First-principles data

1. interstitial H in amorphous Ga-Zn oxide (Ga:Zn = 2:1), 168-atom sample no. 6, Fermi level at the conduction band minimum, against ½H2: HSE06 (relaxed in HSE06) (remark: a learned potential made the glass; the activation energy is too high, to judge by measurements; the highest saddle's energy is only estimated) E_form,min + E_mig (long-range), charge +1 1.18 eV
2. dissociation of aqueous [Mn(C3H4N2)(H2O)5]²⁺ into [Mn(C3H4N2)(OH)(H2O)4]⁺ and H⁺, ligand, in any protonation state: imidazole: ωB97M-V/C-PCM//B3LYP-D4 with no outer waters and a literature proton hydration energy (remark: the same calculation in ωB97M-V/SMD missed its lab check) acid dissociation exponent at 25 °C 9.4
3. sinoite (disilicon dinitride oxide), N vacancy complexed with a H interstitial, charge -1, spin 1/2, about C1 symmetry, nucleus: O with 2 Si at 1.62 to 1.66 Å, 1.66 Å from the atom with the most spin: r2SCAN on HSE06 geometries (remark: this charge is never the stable one; in a test radical the isotropic part was over 25% off the all-electron value) isotropic hyperfine parameter a for ¹⁷O -11.7 MHz, ¹⁷O dipolar hyperfine coupling T (A∥ = a_iso + 2T) -3.28 MHz
4. Al impurity at the hcp-Ru Σ13(31-40)[0001] STGB, substituting for Ru 2.2 Å from the boundary plane, one solute atom per 0.83 nm²: r2SCAN meta-GGA (remark: this method missed its lab check) ΔE_seg (bulk Ru substitutional reference, negative = exothermic segregation) -0.30 eV
5. cubic boron arsenide in F-43m, vacant As lattice site, charge +1, no free-carrier scattering, 1e20 defects/cm³, 300 K, relaxation-time approximation: r2SCAN + T-matrix and Boltzmann transport (remark: this method missed its lab check on dopants that give free carriers; a lower structure may have been missed; this charge state may not be the stable one) phonon frequency f_50 at 50% of the accumulated κ_ph 1.7 THz, phonon mean free path (MFP) at which cumulative κ reaches 50% of the total 710 nm
6. gaseous NbI: r2SCAN-D4//PBE0-D3(BJ) energy of the broken-symmetry triplet relative to the quintet 62.4 kJ/mol
7. Ta in Im-3m, dissolved Ti: RPBE on r2SCAN geometries (remark: the same calculation in r2SCAN missed its lab check on differences between solutes) activation energy for vacancy-mediated diffusion at equilibrium, referenced to the most stable site 3.51 eV
8. SiCl2SiCl3 adsorbed at the (011) face of IrSi with Si termination (axis convention b < a < c): RPBE//rev-vdW-DF2 (remark: the same calculation in rev-vdW-DF2 missed its lab check; some starts fell apart, so it may be short-lived) formation energy referenced to gas-phase HCl, SiH4 and H2 -3.72 eV
9. 2×1-reconstructed clean Si(001), reaction Ge2H6(g) → Ge2H5* + H* (dissociative adsorption) at neighbouring atoms of two dimers in one row (bare Si and bare Si), 2.36 nm² cell: r2SCAN+rVV10 interatomic distance of the newly created Ge-Si bond in the reaction product 2.38 Å, interatomic distance of the newly created H-Si bond in the reaction product 1.50 Å
10. gaseous ZnCl2(NHMe2), name: dichloro(dimethylamine)zinc: ωB97M-V without VV10//ωB97X-D3(BJ) molecular dipole moment 6.33 D
11. a (100) superlattice of anatase TiO2 and SnO2, 1 and 1 cation planes in turn, stress-free, space group Pmma, the ideal anatase cell's axes: DFT-LDA (remark: the same calculation in r2SCAN+rVV10 missed its lab check) soft-mode frequency along the a axis 127 cm-1, soft-mode frequency along the b axis 41 cm-1, c-axis soft-mode frequency 406 cm-1, relative contribution of the soft mode to the lattice dielectric constant along a 0.58, fraction of the b-axis ionic permittivity due to the soft mode 0.41, fractional soft-mode contribution to ε_ion along c 0.85
12. Sr_i in a-SiN:H ([H] = 20 at.%), charge +2, mean over cells' lowest sites: r2SCAN meta-GGA (remark: this method missed its lab check; the glass is a bond-switching model; the guest binds to a flaw of the glass in some cells) separation of the strontium atom from its closest neighbor 2.54 Å
13. amorphous gallium-zinc oxide (5:1 Ga:Zn), O atom (bonded to 3 Ga; to 4 Ga without the defect; 2.27 Å from the defect) at an O vacancy holding one H (charge +1; as H on metal; the missing O was bonded to 3 Ga; nearest metals Ga at 2.0 Å, Ga at 2.4 Å, Ga at 2.5 Å, Ga at 3.1 Å and Zn at 3.5 Å): LAK on r2SCAN geometries (remark: such values missed their lab check; a learned potential made the glass) ¹⁷O C_Q 4.94 MHz
14. gallium arsenide in F-43m, (111) nanotwin three interplanar spacings thick, both faces together, repeated every 59 Å: r2SCAN meta-GGA (remark: not checked against measurements) calculated band gap of the perfect crystal 0.958 eV
15. the gas-phase dissociative ionization e⁻ + MoCp(CO)3 → Mo(CO)3 + Cp⁺ + 2 e⁻: PBE0-D3(BJ)//ωB97X-D3(BJ) (remark: not checked against measurements) thermodynamic threshold (T = 0 K) 12.07 eV
16. pristine molybdenum (110) substrate, Hf atom (bonded to 4 Cl, and to 4 Mo of the surface) of intact adsorbed HfCl4, coverage 0.89 per nm²: r2SCAN ΔSCF on r2SCAN+rVV10 geometries (remark: not checked against measurements; less sure for a transition metal in a compound) work-function-corrected Hf 4f7/2 binding energy shift vs. Hf with 4 bonded Cl neighbours in HfCl4 vapour (Φ of the adsorbate-free surface added) -4.44 eV, initial-state component of the Hf 4f7/2 XPS chemical shift with respect to Hf coordinated by 4 Cl in gaseous HfCl4, after addition of the adsorbate-free substrate's work function -1.13 eV, core-hole relaxation component of the hafnium 4f7/2 binding energy shift relative to Hf bonded to 4 Cl in an isolated HfCl4 molecule, vacuum-aligned by adding the work function of the adsorbate-free slab -3.31 eV
17. rhodium in Fm-3m, freestanding 1.1 nm (111) film, 5 atomic layers, with 8 Cl atoms/nm² adsorbed in an ordered layer on the top face, 300 K, current along [1-21]: PBEsol on rescaled r2SCAN geometries (remark: not checked against measurements; the adsorbed atoms are so close that they probably repel and overlap) ballistic conductance per unit width for a Fermi level shift of -0.2 eV 23.7 G₀/nm, ballistic conductance per unit width for a Fermi level shift of -0.1 eV 22.3 G₀/nm, ballistic conductance per unit width for a Fermi level shift of +0.1 eV 21.5 G₀/nm, ballistic conductance per unit width for a Fermi level shift of +0.2 eV 22.1 G₀/nm
18. NiAl (CsCl prototype), Σ5 (310)[001] symmetric tilt GB, Si on Al site, substituting on the most open Al site, one solute atom per 0.78 nm²: r2SCAN meta-GGA (remark: not checked against measurements) energy change on moving the solute from a substitutional site in bulk NiAl to the segregation site 0.25 eV
19. greenockite (cadmium sulfide), Sn incorporated on the S sublattice: DD-RSH-CAM (remark: this charge state isn't settled) shortest Sn–S bond length, q = +4 2.60 Å, Sn displacement from the ideal lattice site, charge state +4 1.81 Å, shortest Sn–S bond length, q = +2 2.51 Å, Sn displacement from the ideal lattice site, charge state +2 2.19 Å, shortest Sn–Cd bond length, q = +1 2.93 Å, Sn displacement from the ideal lattice site, charge state +1 0.05 Å
20. the gas-phase dissociative ionization e⁻ + Ti(NMe2) → Ti⁺ + NMe2 + 2 e⁻: r2SCAN-D4//ωB97X-D3(BJ) (remark: not checked against measurements; a ground state's spin is unsure) thermodynamic threshold (T = 0 K) 9.59 eV
21. gas-phase reaction InMe2(O2CH) → InMe2 + O2CH: ωB97M-V//PBE0-D3(BJ) (remark: not checked against measurements) bond strength as the dissociation enthalpy at T = 298 K 459.7 kJ/mol, G(products) − G(reactants) at 298 K and 1 bar 406 kJ/mol, G(products) − G(reactants) at 500 K and 1 bar 368 kJ/mol, G(products) − G(reactants) at 700 K and 1 bar 330 kJ/mol
22. H atom elimination from MoHCl2 upon gas-phase electron capture to leave the MoCl2⁻ anion: B2GP-PLYP-D3(BJ)//ωB97X-D3(BJ) (remark: not checked against measurements) thermodynamic threshold (T = 0 K) 0.05 eV
23. amorphous 1:1:2 indium-gallium-zinc oxide, O atom (bonded to 2 Ga and 1 Zn; 3.62 Å from the defect) at interstitial H (charge -1; as a hydroxyl; nearest metals Ga at 2.5 Å, Zn at 2.8 Å, In at 2.9 Å, Ga at 3.0 Å and Zn at 3.3 Å): HSE06 on r2SCAN geometries (remark: such values missed their lab check; a learned potential made the glass; metals trap two of the electrons, and in HSE06 such forms are almost never as stable as charge +1; includes a lasting rearrangement of the glass) ¹⁷O C_Q 4.03 MHz
24. gas-phase reaction InMe3(NHMe2) → InMe3 + HNMe2: ωB97M-V//PBE0-D3(BJ) (remark: this method missed its lab check) bond strength as the dissociation enthalpy at T = 298 K 78.3 kJ/mol, G(products) − G(reactants) at 298 K and 1 bar 30 kJ/mol, G(products) − G(reactants) at 500 K and 1 bar -3 kJ/mol, G(products) − G(reactants) at 700 K and 1 bar -36 kJ/mol